DFT results

orthorhombic NbCrCo in Amm2, orthorhombic by r2SCAN+rVV10 -> mean density of states in a window of roughly ±0.4 eV centred on E$_{F}$ 1.122 states/eV per atom
rhombohedral SrCa$_{8}$Pd$_{6}$ in R-3, rhombohedral by SCAN -> mean density of states in a window of roughly ±0.4 eV centred on E$_{F}$ 0.427 states/eV per atom
cubic Nb$_{3}$Ir in Pm-3n, cubic, Sr$_\text{Nb}$ defect, 1 in 24 by WC -> mean density of states in a window of roughly ±0.4 eV centred on E$_{F}$ 0.768 states/eV per atom
orthorhombic ScNi$_{4}$Ga in Cmmm, orthorhombic, Ga$_\text{Sc}$ (q = 0) defect, 36-atom cell by HISS -> mean density of states in a window of roughly ±0.4 eV centred on E$_{F}$ 0.373 states/eV per atom
trigonal Ca$_{3}$Ag$_{2}$Zn$_{2}$P$_{4}$ in P-3m1, trigonal, La$_\text{Ca}$ defect (next to 3 Ag, 6 P and 3 Zn), 1 in 9 by PBEsol -> mean density of states in a window of roughly ±0.4 eV centred on E$_{F}$ 0.216 states/eV per atom
rhombohedral MgTi$_{2}$O$_{4}$ in R3m, rhombohedral, Se$_\text{O}$ defect (site 4 of 4), 1 in 16 by LDA -> mean density of states in a window of roughly ±0.4 eV centred on E$_{F}$ 0.469 states/eV per atom
tetragonal Pt$_{6}$AgSn in P4/mmm, tetragonal, Pt$_\text{Sn}$ (q = 0) defect, 32-atom cell by N12 -> mean density of states in a window of roughly ±0.4 eV centred on E$_{F}$ 0.930 states/eV per atom
orthorhombic Zr$_{2}$CuP in Amm2, orthorhombic, Ag$_\text{Cu}$ defect, 1 in 7 by r2SCAN -> mean density of states in a window of roughly ±0.4 eV centred on E$_{F}$ 0.573 states/eV per atom
ZrTiPt2Si2 in Pmc21, Cu substituting for Pt (next to 2 Pt, 4 Si, 4 Ti and 2 Zr), 1 in 8 by LDA -> mean density of states in a window of roughly ±0.4 eV centred on E$_{F}$ 0.448 states/eV per atom
beta-Ta$_{2}$N, H$_\text{i}$ (q = 0) defect, 27-atom cell by r2SCAN -> mean density of states in a window of roughly ±0.4 eV centred on E$_{F}$ 0.371 states/eV per atom
monoclinic Sc$_{6}$Ru$_{5}$Fe in C2/m, monoclinic, Os$_\text{Ru}$ defect (site 1 of 3), 1 in 10 by HSE12s -> mean density of states in a window of roughly ±0.4 eV centred on E$_{F}$ 0.468 states/eV per atom, spin polarization near the Fermi level -10.66 %, net spin magnetization integrated over the cell 5.477 μB, max. atomic spin moment m$_{s}$ 3.464 μB
In5Se8 in I-4m2, neutral Se vacancy (3-fold site), 26-atom cell by PBEsol -> mean density of states in a window of roughly ±0.4 eV centred on E$_{F}$ 0.154 states/eV per atom
monoclinic IrAlO$_{4}$ in P2$_{1}$/c, monoclinic by mBEEF -> mean density of states in a window of roughly ±0.4 eV centred on E$_{F}$ 0.333 states/eV per atom
orthorhombic Sr$_{3}$Ti$_{2}$RuO$_{9}$ in Cmmm, orthorhombic, Nb$_\text{Ti}$ defect, 1 in 4 by LDA -> mean density of states in a window of roughly ±0.4 eV centred on E$_{F}$ 0.226 states/eV per atom, net spin magnetization integrated over the cell 0.999 μB, max. atomic spin moment m$_{s}$ 0.370 μB
Mo2V2S5Te3 in P3m1, neutral Te vacancy (site 1 of 3), 36-atom cell by N12 -> mean density of states in a window of roughly ±0.4 eV centred on E$_{F}$ 0.522 states/eV per atom, spin polarization near the Fermi level -11.44 %, net spin magnetization integrated over the cell 4.08 μB, max. atomic spin moment m$_{s}$ 0.625 μB
A15 Mo$_{3}$Ge by PBEsol -> mean density of states in a window of roughly ±0.4 eV centred on E$_{F}$ 0.490 states/eV per atom
MgY3Cu8 in Cm, Pd substituting for Cu (site 3 of 4), 1 in 24 by r2SCAN+SOC -> mean density of states in a window of roughly ±0.4 eV centred on E$_{F}$ 0.556 states/eV per atom
1T-ZrTe$_{2}$, Ti$_\text{Zr}$ defect, 25% Ti by SCAN -> mean density of states in a window of roughly ±0.4 eV centred on E$_{F}$ 0.318 states/eV per atom
1T-HfTe2 in P-3m1, La substituting for Hf, 1 in 9 by r2SCAN+D3(BJ) -> mean density of states in a window of roughly ±0.4 eV centred on E$_{F}$ 0.197 states/eV per atom
Y6Rh5Ga in C2/m, neutral Ga-on-Rh antisite (site 3 of 3), 24-atom cell by HISS -> mean density of states in a window of roughly ±0.4 eV centred on E$_{F}$ 0.409 states/eV per atom
rhombohedral MgHf$_{4}$Se$_{8}$ in R-3m, rhombohedral, W$_\text{Hf}$ defect (site 1 of 2), 1 in 8 by PBEsol -> mean density of states in a window of roughly ±0.4 eV centred on E$_{F}$ 0.365 states/eV per atom
monoclinic ordered Sn$_{0.5}$Si$_{3.5}$C in Cm, monoclinic, V$_\text{Si}$ (q = 0) defect (site 4 of 7), 30-atom cell by GFN1-xTB (tight binding) -> mean density of states in a window of roughly ±0.4 eV centred on E$_{F}$ 0.238 states/eV per atom
tetragonal PtPd$_{9}$Au$_{2}$ in P4/mmm, tetragonal by PBEsol -> mean density of states in a window of roughly ±0.4 eV centred on E$_{F}$ 1.488 states/eV per atom
rhombohedral Sr$_{2}$Ir$_{3}$Rh in R-3m, rhombohedral by r2SCAN -> mean density of states in a window of roughly ±0.4 eV centred on E$_{F}$ 0.936 states/eV per atom